First-principles data

crystal, symmetry, system, functional, remark, result
gas-phase dissociative ionization e⁻ + Ru(CO)3(thf) → Ru(CO)2(thf)⁺ + CO + 2 e⁻, -, thf: tetrahydrofuran, PBE0-D3(BJ)//ωB97X-D3(BJ), not checked against measurements, thermochemical onset at 0 K 8.11 eV
fcc Al(100) under a thin melt-quenched Al2O3 layer, -, "layer of 51 atoms per nm², mean of 2 samples, 128 Å² surface cell", r2SCAN + Boltzmann transport, this method missed its lab check; a learned potential made the layer, "drift-momentum loss fraction 1 − p on electron scattering (specular = 0) 0.746; Δρ·d per surface, thick-film limit 8.44 μΩ cm nm"
gas-phase dissociative ionization e⁻ + Ni(CO)2(PMe3) → Ni(CO)(PMe3)⁺ + CO + 2 e⁻, -, -, B2GP-PLYP-D3(BJ)//ωB97X-D3(BJ), not checked against measurements; the double hybrid and the other functionals disagree, thermochemical onset at 0 K 9.41 eV
Nb3Al2N, P4132, r2SCAN structure, HSE06 + Boltzmann transport with a constant mean free path, the same calculation in r2SCAN missed its lab check, effective carrier density derived from the magnitude of the averaged Hall coefficient at 295 K 0.387 ×10²² cm⁻³; Hall mobility μH at 295 K per nanometer of mean free path 3.73 cm²/Vs
the gas-phase dissociative ionization e⁻ + GeOI → GeO⁺ + I + 2 e⁻, -, -, PBE0-D3(BJ)//ωB97X-D3(BJ), not checked against measurements, thermochemical onset at 0 K 11.28 eV
an O dangling bond (backed by one Si) with added OH near the interface of SiO2 on Si(001), -, 4.0 Å into the amorphous SiO2 from interface 1, DFT-r2SCAN, one site in one model; this method missed its lab check, "equilibrium O-H bond length, charge state 0 0.973 angstrom; harmonic O-H stretch frequency at charge 0 3647 cm-1; anharmonic O-H stretch wavenumber, charge state 0 3465 cm-1; harmonic O–deuterium stretch wavenumber, q = 0 2655 cm-1; anharmonic O-D stretch wavenumber at charge state 0 2558 cm-1"
reaction of BCl3 with NH3 to form BCl2NH2 and HCl in the gas phase, -, -, CCSD(T)//ωB97X-D3(BJ), -, H(products) − H(reactants) at 298 K -53.3 kJ/mol
amorphous HfO2 with 6.7×10¹⁴ OH/cm², -, "reaction O-H* + Hf(OtBu)4 → O-Hf(OtBu)3* + tBuOH (Hf(OtBu)4 = tetrakis(tert-butoxo)hafnium) at a full inhibitor layer of butylphosphonic acid (bound by BuPO3H2 + OH* → PC4H10O3* + H2O; 3.3 per nm²), less one molecule per cell,, in-plane cell area 1.19 nm², pressure of the gas 10 Pa", transition-state theory on r2SCAN+rVV10, "not checked against measurements; a surface atom is drawn up, over an unknown barrier; an unconfirmed saddle; one patch of a glass that a learned potential made; with estimated vibrations", log10(k_rev/s⁻¹) at 250 °C 11.7; lg of the reactive collision probability at the surface at 250 °C -6.9
otherwise clean Ge(001)-2×1 having one Sb atom as dimer partner of the first atom, -, "reaction Cl* + H* → HCl(g) (recombinative desorption) at neighbouring atoms of two dimers in one row (Ge-Cl and Ge-H), 2.56 nm² supercell", r2SCAN+rVV10, this method missed its lab check on barriers; no saddle was found, Ea 2.05 eV
amorphous In-Ga-Zn oxide (In:Ga:Zn = 3:1:2), -, "O atom (bonded to 1 In, 1 Ga and 2 Zn; 2.90 Å from the defect) at interstitial H (charge -1; as a hydroxyl; nearest metals Zn at 2.3 Å, Zn at 2.5 Å, In at 2.8 Å, In at 2.8 Å and Zn at 2.9 Å)", HSE06 on r2SCAN geometries, "such values missed their lab check; a learned potential made the glass; it may ionize in a larger cell; metals trap two of the electrons, and in HSE06 such forms are almost never as stable as charge +1", ¹⁷O quadrupolar coupling constant C_Q -3.67 MHz
(31-44) twin–matrix interface in MoP (structure type WC), -, -, DFT-r2SCAN, -, "minimum Mo-Mo distance 2.89 angstrom; min. Mo-P interatomic distance, d_min 2.34 angstrom; minimum P-P distance 2.32 angstrom"
gaseous CuCp(C2Me2), -, name: (2-butyne)(cyclopentadienyl)copper, B2GP-PLYP-D3(BJ)//ωB97X-D3(BJ), not checked against measurements; the ion is at best metastable, first VDE of the corresponding monoanion 1.96 eV
"scandium-doped wurtzite GaN, 16.7% of cation sites, column-ordered along the c direction", -, "free of stress, Ga40Sc8N48 per cell, easiest unconstrained route found for 180° polarization switching in 48 formula units", HSE06 on r2SCAN+rVV10 geometries, -, calculated energy gap (at the transition state) 3.27 eV
F2/Si(100)-(2×1)-H (one H bonded to each dimer atom), -, "coverage 0.85 per nm², reacted: split into 2 × F (on Si), 1 F-F bond opened", ωB97M-V//r2SCAN+rVV10, not checked against measurements, "ΔE_ads, reactive, from the gas phase (exothermic < 0) -8.36 eV"
melt-quenched amorphous InGaZnO4 (quench rate 3 K/ps), -, "H atom (of a hydroxyl; nearest O at 0.969 and 2.08 Å; its O has Ga at 1.97 Å (which has 4 O), In at 2.19 Å (6 O)) at interstitial H (charge -1; as a hydroxyl; nearest metals Ga at 2.4 Å, Ga at 2.5 Å, Zn at 2.5 Å, Ga at 2.8 Å and In at 2.8 Å)", DFT-r2SCAN, "such values missed their lab check, which had only other elements; a learned potential made the glass; the structure isn't a minimum in HSE06; metals trap two of the electrons, and in HSE06 such forms are almost never as stable as charge +1; includes a lasting rearrangement of the glass", NQCC C_Q for ²H 0.282 MHz; quadrupolar asymmetry 0.04
amorphous SiOCN with 11% H (modelled as Si40O40N18C10H14), -, one Cl2 molecule, rev-vdW-DF2 on r2SCAN+rVV10 geometries, "not checked against measurements; the glass is a bond-switching model; for the intact gas, which may also react with the glass", "median lowest-site insertion energy E_ins (5 cells, free-gas reference, negative = bound) -0.69 eV"
amorphous Ta2O5 with 4.7×10¹⁴ OH/cm², -, "tetrakis(dimethylamido)hafnium adsorbed on a full inhibitor layer of ethanol (bound by EtOH + OH* → C2H5O* + H2O; 4.7 per nm²), in-plane cell area 1.27 nm², pressure of the gas 10 Pa", transition-state theory on ωB97M-V//r2SCAN+rVV10, not checked against measurements; one patch of a glass that a learned potential made; the slab has a lower form; with estimated vibrations, "log10 of the equilibrium fractional coverage by the intact molecule at 250 °C, ignoring reactions -5.8"
reaction N2* → 2 N* on Sc/Si-terminated ScSi(010) (axes c < a < b), -, -, rev-vdW-DF2, not checked against measurements, reaction energy with each species adsorbed separately -0.93 eV
amorphous Al2O3 with 7.2 OH per nm², -, "reaction O-H* + MoCl5 → O-MoCl4* + HCl at a full inhibitor layer of iodoethane (bound by EtI + H* → C2H5* + HI; 4.5 per nm²), 1.11 nm² cell", rev-vdW-DF2//r2SCAN+rVV10, "not checked against measurements; from a constrained structure, not a true saddle; one patch of a glass that a learned potential made; the slab has a lower form", "transition-state energy referenced to the reactants at infinite separation 0.48 eV; activation energy from the adsorbed state 1.58 eV; transition-state destabilization by the inhibitor (positive if raised), inhibited minus uninhibited surface at their respective best sites 1.50 eV"
gaseous ReOF, -, name: fluorooxorhenium, PBE0-D3(BJ)//ωB97X-D3(BJ), not checked against measurements, vertical ionization potential 9.13 eV; adiabatic ionization potential 9.07 eV; vertical EA 1.89 eV; EA (adiabatic) 2.14 eV; first VDE of the corresponding monoanion 2.24 eV
adsorbed layer of N atoms on Si-terminated CoSi2(111), -, supercell area of 1.12 nm², rev-vdW-DF2, the surface itself rearranges; lies above a mixture of thinner and denser layers in rev-vdW-DF2, "work function at an adsorbate density of 3.6 nm⁻² 5.12 eV; adsorbate Bader charge, averaged over the adlayer, at 3.6 adsorbates/nm² -1.89 e"
polar orthorhombic (Pca21) ZrO2 with Gd on 12.5% of the cation sites and compensating vacancies on 3.12% of the O sites, -, "(111) film at 0% biaxial strain, one quasi-random Zr28Gd4O62 cell, single domain, axis 1 the long one and 3 along the polarization as counted from fluorite", DFT (LDA), not checked against measurements; a more distorted form of the stress-free polar phase is lower, stiffness matrix element C44 64 GPa; stiffness matrix element C55 63 GPa; stiffness matrix element C66 96 GPa
bare Cu(111), -, "reaction HfCp(NMe2)3 → C11H22HfN3* + H* (by C-H scission; HfCp(NMe2)3 = (cyclopentadienyl)tris(dimethylamido)hafnium) at a full inhibitor layer of pyridine (bound by pyridine → C5H4N* + ½ H2; 4.7 per nm²), less one molecule per cell,, 1.48 nm² cell, gas at 10 Pa", transition-state theory on r2SCAN+rVV10, "not checked against measurements; a product has no bond to the surface, and might desorb; assumes that the H is carried off; with estimated vibrations", "lg(r_net / s⁻¹) per site, competing pathways excluded, T = 150 °C -9.3; lg(r_net / s⁻¹) per site, competing pathways excluded, T = 250 °C -8.1; lg(r_net / s⁻¹) per site, competing pathways excluded, T = 350 °C -7.1"
the reaction SiCl2CH3* → SiClCH3* + Cl* on Ni-terminated δ-Ni2Si(100) (axes b < a < c), -, -, rev-vdW-DF2, not checked against measurements, reaction energy with each species adsorbed separately -0.08 eV